Computed values

r2SCAN-D4/SMD//B3LYP-D4 run on transformation of H2O2 plus SnH3(SiH3) into H2O plus SnH3(OSiH3) under aqueous conditions, 1 M in pure H2O, no dissociation, no explicit solvent waters (remark: checked against only a few measurements) finished: reaction free energy at 25 °C = -412.9 kJ/mol
transition-state theory on HSE06-D3(BJ)//r2SCAN+rVV10 run on a-Al2O3 with 7.2 OH groups per nm² after chemisorption of Ru(DMBD)(CO)3 as Ru(DMBD)(CO)2* with loss of CO, reaction Ru(dmbd)(CO)2* + H2 → Ru(dmbd)(CO)2(H2) (which leaves the surface), 1.11 nm² slab cell, gas phase at 10 Pa (remark: not checked against measurements; one patch of a glass that a learned potential made; the slab has a lower form) finished: log₁₀ of the net reaction rate per surface site (s⁻¹) at 150 °C, side reactions ignored = -3.9, log₁₀ of the net reaction rate per surface site (s⁻¹) at 250 °C, side reactions ignored = -2.3, log₁₀ of the net reaction rate per surface site (s⁻¹) at 350 °C, side reactions ignored = -1.2, log₁₀ of the net reaction rate per surface site (s⁻¹) at 450 °C, side reactions ignored = -0.5
HSE06 hybrid DFT run on m-O2Zr, rhenium-on-zirconium substitution, charge-state-specific ground-state geometry (remark: the supercell may bias an open shell's anisotropy; not checked against measurements) finished: rate of change of the formation energy with equibiaxial tensile strain in (001), charge +2, Fermi level at the top of the valence band = 176 meV/%, linear coefficient of E_f(ε) for uniaxial stress in the [100] direction, ε > 0 in tension, charge state +2, εF at the VBM = 96 meV/%
transition-state theory on r2SCAN+rVV10 run on H-containing amorphous SiBCN (8 at.% H, simulated as Si28B24N54C8H10), one HF molecule, in the limiting constriction of one cell, whose centre lies 2.46 Å from the nearest atom of the undistorted network, shortest contact 1.97 Å for H···C (remark: not checked against measurements; the glass is a bond-switching model; may hold only below about 10^-2 Pa; for the intact gas, which may also react with the glass; the gas reacts beyond the saddle; uncertain by an order of magnitude or more; a real film may be far more permeable) finished: base-10 logarithm of the gas permeability of that cell in mol/(m·s·Pa) at 25 °C in the dilute limit = -13.2
rev-vdW-DF2 run on SiH2F2 surface species on a Mo3Si(110) slab with silicon termination (remark: this method missed its lab check on binding energies) finished: ΔG of adsorption at 200 °C and a pressure of 10 Pa, harmonic adsorbate model = -0.18 eV, ΔG of adsorption at 300 °C and a pressure of 10 Pa, harmonic adsorbate model = 0.08 eV, ΔG of adsorption at 400 °C and a pressure of 10 Pa, harmonic adsorbate model = 0.34 eV
r2SCAN + transition-state theory run on H_i in a-In-Ga-Zn-O (In:Ga:Zn = 1:3:6), simulation cell of 154 atoms, sample ID 2 (remark: a learned potential made the glass; the activation energy is too high, to judge by measurements) finished: lg(D / cm² s⁻¹) at 100 °C for q = +1 = -17.6, lg(D / cm² s⁻¹) at 200 °C for q = +1 = -14.0, lg(D / cm² s⁻¹) at 300 °C for q = +1 = -11.7, lg(D / cm² s⁻¹) at 400 °C for q = +1 = -10.1
RPBE on rescaled r2SCAN geometries run on Cu (space group Fm-3m, No. 225), boron in an interstitial position, B in its ground-state site, adjacent to 6 Cu, reference state: alpha-rhombohedral boron (remark: the same calculation in r2SCAN missed its lab check on heats of solution) finished: solution energy without ZPE correction = 1.62 eV
ωB97X-D3(BJ) run on the reactant complex of the gas-phase reaction MoO2Br2 + C6H5OH → MoO(OC6H5)(OH)Br2, singlet; second reactant: a molecular model of a phenolic hydroxyl; surface modeled: an oxidised carbon mask, or a resist finished: ΔS with respect to the free reactants at 298 K and 1 bar = -166.8 J/(mol K), total Hirshfeld charge of the reactant 1 fragment = -0.10 e
PBEsol at r2SCAN's lattice run on β-N4Si3, complex formed by an oxygen-on-nitrogen substitution and a germanium-on-silicon substitution, charge state -1, Cs symmetry finished: average distance between the defect O atom and 2 neighboring Si atoms = 1.642 Å
rev-vdW-DF2 run on CH2NH2(a) → CHNH2(a) + H(a) on the Ru(0001) facet (remark: this method missed its lab check) finished: forward barrier Ea,fwd, referenced to the adsorbed reactant = 0.31 eV
r2SCAN meta-GGA run on baddeleyite-type HfO2, complex formed by a silicon-on-hafnium substitution and a carbon-on-oxygen substitution, charge +4, at a 3-fold site of O, C1 symmetry, local vibrational mode: the 2nd highest of 3, mainly a stretch of O-C (remark: its lab check passed, but had no case like this) finished: harmonic frequency = 1355 cm⁻¹, harmonic LVM frequency (defect carbon as ¹³C instead of ¹²C) = 1320 cm⁻¹, ¹⁸O-labelled mode wavenumber in the harmonic approximation (label replacing one ¹⁶O at 1.30 Å from the C of the defect) = 1333 cm⁻¹
DFT (PBEsol) run on Ag, substitutional iron impurity (remark: this method missed its lab check) finished: isotropic elastic dipole (positive for lattice expansion) = -2.8 eV
HISS run on V_O–Al complex (2 Al in place of 2 Hf adjacent to the vacancy) near the HfO2/In3GaZn2O8 interface (both amorphous), 0.1 Å from interface 1 on the amorphous HfO2 side (remark: one site in one model; a nearby site is lower; a lower state of another sort isn't counted; includes a wider rearrangement of the stack; the same calculation in HSE06 missed its lab check) finished: Fermi level above the amorphous In3GaZn2O8 VBM at which charge states +2 and 0 have equal formation energy = 1.26 eV
r2SCAN-D4//ωB97X-D3(BJ) run on gas-phase dissociative ionization e⁻ + AlCl2(StBu) → AlCl(StBu)⁺ (rearranged) + Cl + 2 e⁻ (remark: not checked against measurements) finished: thermochemical threshold at 0 K = 11.58 eV
PBEsol on r2SCAN geometries run on Rh interstitial in a-Ti42Si8N50, inserted into the largest voids, then relaxed, average over sites (remark: the same calculation in r2SCAN missed its lab check; a learned potential made the glass; single hops understate the barrier to diffusion) finished: lowest single-hop migration barrier = 0.94 eV, E_sol(TS) of the lowest-barrier hop, ref. bulk Rh = 1.12 eV
B3LYP-D4/C-PCM run on hydrolytic cleavage of the Si-Si bond of Si(OH)3-SiH2OH in liquid water (cluster model for Si), +3 explicit H2O, pure H2O, associative (remark: this method missed its lab check) finished: Gibbs free energy increase at 25 °C between the two points that define the ωB97M-V barrier = 111.6 kJ/mol
r2SCAN+rVV10 run on pristine Mo(110), tricarbonyl(2,3-dimethylbutadiene)ruthenium adsorbed, cell footprint 1.12 nm² finished: minimum interatomic distance between C of the adsorbed molecule and Mo of the substrate surface = 2.17 Å, minimum interatomic distance between O of the adsorbed molecule and Mo of the substrate surface = 2.15 Å, max. Δd/d0 of the molecule's C-O bonds on adsorption = 17 %, Q_Bader(adsorbate) = -3.00 e
PBEsol on rescaled r2SCAN geometries run on NTa (space group P-62m, No. 189), V_N–Cl complex, Cl coordination: 5 Ta + 4 N, vacancy E_f included, Cl ref.: HCl with H2 evolved, N ref.: pure element (remark: not checked against measurements) finished: solution energy without ZPE correction = 7.45 eV, energy of dissolution (r2SCAN ZPVE included) = 7.48 eV
r2SCAN+rVV10 run on one Kr atom on free-standing monolayer h-BN with a ten-atom hole (two fused rings) whose 8 rim atoms each carry one H, transition state for passage through the defect, whose two faces differ after relaxation, one taken as the upper finished: calculated electronic bandgap at the Gamma point (periodic sheet, 94 atoms) = 4.90 eV
B2GP-PLYP-D3(BJ)//ωB97X-D3(BJ) run on the gas-phase dissociative ionization e⁻ + InH(NEtMe) → In(NEtMe) + H⁺ + 2 e⁻ (remark: not checked against measurements) finished: thermochemical threshold at 0 K = 14.49 eV
HSE06-D3(BJ)//r2SCAN+rVV10 run on H-covered Si(001)-2×1, strained by −1.5% in its plane, neutral C atom on Si's site, 2.29 nm² cell (remark: r2SCAN+rVV10 missed its lab check) finished: segregation energy from layer 9 to layer 6, negative if favorable = -0.03 eV
r2SCAN meta-GGA run on InGaZnO4 in a low-density amorphous state at 5.24 g/cm³, O atom (bonded to 1 In, 1 Ga and 1 Zn; 3.40 Å from the defect) at an O vacancy (charge 0; the missing O was bonded to 2 Ga and 1 Zn; nearest metals Ga at 1.5 Å, Ga at 1.6 Å, Zn at 1.9 Å, Zn at 3.1 Å and Ga at 3.7 Å) (remark: such values missed their lab check; a learned potential made the glass) finished: C_Q (e²qQ/h) of ¹⁷O = 5.28 MHz, EFG asymmetry parameter η = 0.20
HSE06 hybrid DFT run on V_O + S near the interface of a-HfO2 on a-In2O3, 0.6 Å from interface 1 on the amorphous In2O3 side (remark: one site in one model; shallow levels aren't counted; the passivant doesn't stay bonded at the defect; includes a wider rearrangement of the stack) finished: equilibrium trap charge state with EF at Ev of a-In2O3 = 4 e, equilibrium charge state at EF = EC in a-In2O3 = 0.00 e
transition-state theory on rev-vdW-DF2//r2SCAN+rVV10 run on pristine W(110), reaction Mo(C6H6)2 → C12H11Mo* + H* (by C-H scission) at a full inhibitor layer of bis(dimethylamino)dimethylsilane (bound by SiMe2(NMe2)2 → SiC4H12N* + C2H6N*; 1.3 per nm²), less one molecule per cell,, 1.48 nm² slab cell, gas phase at 10 Pa (remark: not checked against measurements; a structure isn't fully relaxed; with estimated vibrations) finished: base-10 logarithm of the reactive sticking coefficient, 250 °C = 0.0